compound; case; theory; remark; result
diamond cubic silicon; Rh interstitial defect (Rh_i), charge -1, atom: Rh with 10 Si at 2.37 to 3.00 Å, part of the defect; PBEsol ΔSCF on r2SCAN geometries; "such values missed their lab check, which had only other elements; one k-point can split like atoms by about 0.3 eV; less sure, as charge may have moved towards the hole"; Rh 3d core-level binding energy shift relative to substitutional Rh on the Si site in charge state -1 -0.55 eV
m-hafnium oxide; Rh interstitial defect (Rh_i), charge +3, atom: Rh with 6 O at 2.01 to 2.16 Å and 2 Hf at 2.59 Å, part of the defect; r2SCAN ΔSCF; such values missed their lab check, which had only other elements; "Rh 3d core-level binding energy shift relative to substitutional Rh on the Hf site in charge state -1 1.78 eV; initial-state term of ΔE_B(Rh 3d) (reference: Rh on the Hf site, defect charge -1) 2.06 eV; final-state screening term in ΔE_B(Rh 3d) relative to Rh_Hf(q = -1) -0.28 eV"